{"compound": "Br4K2O2Os", "space_group": "I4/mmm, #139", "method": "r²SCAN+rVV10", "Vzz at the Os nucleus [×10²¹ V/m²]": -76.3, "Os-site field-gradient asymmetry parameter": 0.00}
{"compound": "intermetallic Pd8Pt2In", "space_group": "C2/m, #12", "method": "DFT (r2SCAN)", "Vzz at the Pt nucleus [×10²¹ V/m²]": -5.10, "Pt-site field-gradient asymmetry parameter": 0.07}